Calculated properties

When Co5Cu3 (space group Fmm2) is calculated with DFT (LDA) (remark: doubtful: it includes the strain energy of another functional's geometry), the energy of formation is 0.16 eV per atom.
We ran DFT (PBEsol) on TiTa2Nb2N5 (space group R3m, rhombohedral) (remark: doubtful: it includes the strain energy of another functional's geometry) and found that its energy of formation is -1.31 eV per atom.